1. AlB2N3 [Cmc21], +2.4% shear strain between [010] and [001]: HSE06+D3(BJ) calculated lowest direct band-gap energy E_dir 5.775 eV